Computed values

1. TlGaSeTe (R3m), sheet, 4 layers: DFT (PBEsol) (remark: doubtful) vacuum work function 4.64 eV